Calculated properties

Compound, Case, Method, Remark, Energy change on moving the solute from a substitutional site in bulk Al to the segregation site [eV]
Ga segregated at the Σ3 (112)[1-10] symmetric tilt grain boundary in fcc Al, "Al substitutional site, 1.1 Å off the boundary plane, 1 solute/0.78 nm²", r2SCAN, this method missed its lab check, -0.07